Computed values

| crystal | symmetry | system | theory | result |
|---|---|---|---|---|
| KNbN2 | Fd-3m | on the lattice of KVN2 | DFT-HSE06 | mean distance to the nearest neighbour 2.175 Å; mean distance from the Nb site to its 4 nearest neighbours 1.770 Å |
| NbRu2Cu | P4/mmm | on the lattice of NbRu2Pt | DFT-r2SCAN | mean distance to the nearest neighbour 2.748 Å; mean distance from the Cu site to its 12 nearest neighbours 2.756 Å |